First-principles data

rhombohedral Mg$_{3}$NbN$_{3}$F (R3m, #160); DFT-r2SCAN (remark: the magnetic order is undecided); net magnetization: 0.00 Bohr magnetons per atom
monoclinic Fe$_{2}$ZnAl$_{3}$ (C2, #5); DFT-r2SCAN; maximum local magnetic moment: 2.42 Bohr magnetons; magnetisation μ$_{0M}$: 0.00 T; absolute DOS spin polarization at E$_{F}$: 0.00 %; energy of the lowest non-ferromagnetic order relative to the ferromagnetic state: -14 meV per magnetic atom
triclinic ordered LiW$_{2}$O$_{4}$I$_{1.5}$Br$_{3.5}$ (P$\bar{1}$, #2); G0W0 with spin-orbit coupling; calculated band gap: 1.25 eV
rhombohedral ordered ScHf$_{0.5}$Ti$_{0.5}$N$_{2}$ (R$\bar{3}$m, #166); DFT-PBEsol; B$_{0}$: 247 GPa
orthorhombic Si$_{2}$P$_{2}$S (Imm2, #44); DFT-r2SCAN; crystal density: 2.45 g/cc; energy above the lowest-energy combination of other phases: 20 meV atom⁻¹; crystal binding energy relative to isolated atoms: 4.14 eV per atom
rhombohedral NaTaO$_{3}$ (R3c, #161); DFT-r2SCAN; ε$_{∞}$ (r2SCAN): 4.60
cubic Ba$_{2}$NiTeO$_{6}$ (Fm$\bar{3}$m, #225); DFT-HSE06 (remark: with a line 80% as strong at 359 cm⁻¹); HSE06 frequency of the most intense IR mode: 619 cm-1
BaTh5P4 (P-3m1, no. 164); DFT-PBEsol; rigidity modulus: 22 GPa; Young's modulus (Y): 58 GPa
Ag3VO4 (C2/c), temperature: 300; Boltzmann equation in PET-MAD, on a structure that the potential relaxed and DFT didn't; average phonon linewidth as a percentage of frequency at 300 K from a BTE calculation with a machine learning potential (MLP): 15.45 %
hexagonal MgHf$_{3}$B$_{8}$ (P6/mmm, #191), spin-orbit: if heavy; the bands' velocities (r2SCAN, with PBEsol's spin-orbit correction); unscreened plasma frequency (r2SCAN, spin-orbit corrected where applicable): 4.01 eV
tetragonal V$_{2}$O$_{5}$ (P4/n, #85), temperature: 300; Boltzmann equation in r2SCAN+U+rVV10; Tr(κ$_{ph}$)/3 at 300 K from the phonon Boltzmann equation at the r2SCAN+U level: 4.91 W/m·K; lattice thermal conductivity κ$_{l}$ along the lowest-conductivity direction at 300 K, calculated using r²SCAN+U with a dispersion correction: 2.25 W/m·K; r2SCAN+U Boltzmann-transport phonon thermal conductivity anisotropy factor (highest/lowest direction) at T = 300 K: 2.77; average phonon linewidth-to-frequency ratio at 300 K from r2SCAN+U+vdW: 2.8 %; proportion of κ$_{lat}$ due to intermode phonon tunnelling at 300 K (Boltzmann transport, r²SCAN+U): 10.72 % [measured: V2O5 (Pmmn): thermal conductivity 4.4 W/(m K) (298 K)]
rhombohedral In$_{2}$Al$_{3}$BiSb$_{4}$ (R3m, #160), wavelength: 940, thickness: 800, diameter: 10, bias: 2.8, gap: HSE06, bands: hse06; HSE06, with r2SCAN's spin-orbit correction; calculated photodiode band gap: 0.71 eV
orthorhombic LaIrSe$_{2}$S (Pnma, #62); HSE06+D3; V/N: 20.3 Å³/atom
MgTi3N4 (I4/mmm); r2SCAN, from the optical spectrum; ħω_p (Drude): 5.23 eV
triclinic In$_{2}$TiS$_{5}$ (P$\bar{1}$, #2); r2SCAN+rVV10; formation energy from the elements: -0.98 eV per atom
rhombohedral Ca$_{3}$Zr$_{4}$TaN$_{8}$ (R$\bar{3}$m, #166); DFT-r2SCAN; formation energy from the elements: -1.69 eV per atom
rhombohedral Mg$_{17}$HgSi$_{9}$ (R3, #146); DFT-r2SCAN; energy above the lowest-energy combination of other phases: 27 meV atom⁻¹
orthorhombic Bi$_{4}$WO$_{8}$Te (Pnc2, #30); DFT-r2SCAN; crystal density: 9.30 g/cc; energy above the lowest-energy combination of other phases: 7 meV atom⁻¹; crystal binding energy relative to isolated atoms: 4.53 eV per atom
CrB-type CaSi (Cmcm, #63); DFT-r2SCAN; line resistivity at 8 nm linewidth and 300 K (square cross-section, r2SCAN): 42.2 μΩ·cm; ρ$_{ph}$(300 K) × density: 90.5 μΩ cm g/cm³
orthorhombic LaTmSc$_{2}$O$_{6}$ (Pmc2$_{1}$, #26); DFT-r2SCAN; rigidity modulus: 85 GPa; Young's modulus (Y): 220 GPa
CrMo7Te16 (P-6m2); HSE06, on the structure from r2SCAN+rVV10, of the electrons alone, at long wavelengths; optical birefringence from the HSE06 hybrid functional: 1.484; refractive index n (HSE06): 3.973
GeAt2 (P-3m1); r2SCAN+rVV10; B$_{0}$: 19 GPa
tetragonal Ir$_{3}$Si (I4/mcm, #140); DFT-r2SCAN; crystal density: 18.31 g/cc; energy above the lowest-energy combination of other phases: 29 meV atom⁻¹; crystal binding energy relative to isolated atoms: 6.91 eV per atom; Fermi-level density of states: 0.58 per eV per atom [measured: density 18.52 g/cm³ (SeTl type)]
triclinic Lu$_{4}$Zr$_{3}$O$_{12}$ (P$\bar{1}$, #2); r2SCAN+rVV10; net magnetization: 0.00 Bohr magnetons per atom